DFT results

We ran HSE on cubic MnRh2Ga [Fm-3m, No. 225] (under uniaxial strain of +1.5% in the [001] direction) and found that its magnetic moment is 1.20 μ_B/atom.